Calculated properties

At the r2SCAN+rVV10 level, C<sub>32</sub>H<sub>28</sub>Br<sub>2</sub>CuN<sub>4</sub> (P-1, No. 2) shows an EFG V<sub>zz</sub> (Cu) of 3.28 ×10²¹ V/m², a η of the EFG at Cu of 0.53, a size of the Cu NMR quadrupolar coupling C<sub>Q</sub> of 17.4 MHz, a maximum copper nuclear quadrupole resonance (NQR) frequency of 9.13 MHz, an EFG V<sub>zz</sub> (Br) of 29.0 ×10²¹ V/m² and a η of the EFG at Br of 0.35.

At the DFT (r2SCAN) level, NTi<sub>4</sub> (Pm-3m, No. 221) shows an EFG V<sub>zz</sub> (N) of 0.00 ×10²¹ V/m².